Calculated properties

## the reaction Rh(MeCp)(chd)* + O* → Rh(cyclo[CH2CHCHCHCHCH])(MeCp)* + OH* on Rh(211) precovered with 7.9 O per nm², 1.78 nm² cell, chd: 1,3-cyclohexadiene
harmonic transition-state theory on rev-vdW-DF2 results
remark: this method missed its lab check on clean surfaces' barriers; the layer rearranges into a higher form than its reference, and a lower one may exist; an adsorbate's ring lies on the surface, and has nearly left its metal; may be too fast, as any rise to the separated fragments isn't counted
log10 of the forward rate constant in s⁻¹ at 200 °C, per site at unit coverages: 3.4
log10 of the forward rate constant in s⁻¹ at 300 °C, per site at unit coverages: 4.9
log10 of the forward rate constant in s⁻¹ at 400 °C, per site at unit coverages: 6.0

## cyclo[CCH(O)CH<sub>2</sub>CH<sub>2</sub>CHCHCH<sub>2</sub>CH<sub>2</sub>]_ad + O_ad → cyclo[CCH(O)CH<sub>2</sub>CH<sub>2</sub>CCHCH<sub>2</sub>CH<sub>2</sub>]_ad + OH_ad on the (100) surface of Ir
harmonic transition-state theory on r2SCAN+rVV10//rev-vdW-DF2 results
remark: the same calculation in rev-vdW-DF2 missed its lab check on barriers
log10 of the forward rate constant in s⁻¹ at 200 °C, per site at unit coverages: 0.9
log10 of the forward rate constant in s⁻¹ at 300 °C, per site at unit coverages: 3.1
log10 of the forward rate constant in s⁻¹ at 400 °C, per site at unit coverages: 4.6
300 °C reverse rate constant per site at unit coverages, log10(k/s⁻¹): -2.5

## reaction CF* → C* + F* on Ru(0001) precovered with 3.9 CN per nm², surface cell area 1.02 nm²
harmonic transition-state theory on r2SCAN+rVV10//rev-vdW-DF2 results
remark: the same calculation in rev-vdW-DF2 missed its lab check on clean surfaces' barriers
log10 k<sub>fwd</sub> (s⁻¹) at 200 °C: 0.7
log10 k<sub>fwd</sub> (s⁻¹) at 300 °C: 2.8
log10 k<sub>fwd</sub> (s⁻¹) at 400 °C: 4.3
300 °C reverse rate constant per site at unit coverages, log10(k/s⁻¹): 2.6

## surface reaction HCOOH_ads → CHOH_ads + O_ads on Mo(321) with 5.4 × 10¹⁴ cm⁻² of preadsorbed I, surface cell area 1.11 nm²
harmonic transition-state theory on rev-vdW-DF2 results
remark: this method missed its lab check on clean surfaces' barriers; the layer rearranges into a higher form than its reference, and a lower one may exist
log10 k<sub>fwd</sub> (s⁻¹) at 200 °C: 10.9
log10 k<sub>fwd</sub> (s⁻¹) at 300 °C: 11.3
log10 k<sub>fwd</sub> (s⁻¹) at 400 °C: 11.5
300 °C reverse rate constant per site at unit coverages, log10(k/s⁻¹): 2.3

## decomposition of chemisorbed or physisorbed SiHI to surface-bound SiI and H on Co/Si-terminated CoSi<sub>2</sub>(110)
harmonic transition-state theory on RPBE//rev-vdW-DF2 results
log10 k<sub>fwd</sub> (s⁻¹) at 200 °C: 13.0
log10 k<sub>fwd</sub> (s⁻¹) at 300 °C: 13.1
log10 k<sub>fwd</sub> (s⁻¹) at 400 °C: 13.1
300 °C reverse rate constant per site at unit coverages, log10(k/s⁻¹): 7.5

## dissociation of adsorbed CH<sub>3</sub>COH into adsorbed CH<sub>3</sub>CO and H on Pt(111)
harmonic transition-state theory on optB88-vdW//rev-vdW-DF2 results
remark: the same calculation in rev-vdW-DF2 missed its lab check on barriers
log10 k<sub>fwd</sub> (s⁻¹) at 200 °C: 11.8
log10 k<sub>fwd</sub> (s⁻¹) at 300 °C: 12.0
log10 k<sub>fwd</sub> (s⁻¹) at 400 °C: 12.1
300 °C reverse rate constant per site at unit coverages, log10(k/s⁻¹): 10.4

## dissociation of adsorbed Al(iPr-amd)(CH<sub>3</sub>) into adsorbed Al(CH<sub>3</sub>) and adsorbed iPr-amd on Al-terminated NiAl(100), iPr-amd: N,N'-diisopropylacetamidinate
harmonic transition-state theory on rev-vdW-DF2 results
remark: this method missed its lab check on barriers; DFT didn't follow the whole path
log10 k<sub>fwd</sub> (s⁻¹) at 200 °C: 3.2
log10 k<sub>fwd</sub> (s⁻¹) at 300 °C: 4.9
log10 k<sub>fwd</sub> (s⁻¹) at 400 °C: 6.1
300 °C reverse rate constant per site at unit coverages, log10(k/s⁻¹): -1.2

## AlH(CH<sub>3</sub>)Cl(ads) → Al(CH<sub>3</sub>)Cl(ads) + H(ads) on Al/Cu-terminated η2-CuAl(001) in the b < c < a axis setting
harmonic transition-state theory on r2SCAN+rVV10//rev-vdW-DF2 results
remark: the same calculation in rev-vdW-DF2 missed its lab check on barriers
log10 k<sub>fwd</sub> (s⁻¹) at 200 °C: 4.4
log10 k<sub>fwd</sub> (s⁻¹) at 300 °C: 6.0
log10 k<sub>fwd</sub> (s⁻¹) at 400 °C: 7.1
300 °C reverse rate constant per site at unit coverages, log10(k/s⁻¹): 9.5
log10 of the reaction probability per incident gas molecule at 300 °C: 0.0

## decomposition of adsorbed Al(N(CH<sub>3</sub>)<sub>2</sub>)3Cl to adsorbed Al(N(CH<sub>3</sub>)<sub>2</sub>)2Cl and adsorbed N(CH<sub>3</sub>)<sub>2</sub> on RuAl(110) terminated by both Al and Ru
harmonic transition-state theory on rev-vdW-DF2 results
remark: this method missed its lab check on barriers
log10 k<sub>fwd</sub> (s⁻¹) at 200 °C: 9.0
log10 k<sub>fwd</sub> (s⁻¹) at 300 °C: 9.6
log10 k<sub>fwd</sub> (s⁻¹) at 400 °C: 10.1
300 °C reverse rate constant per site at unit coverages, log10(k/s⁻¹): 4.8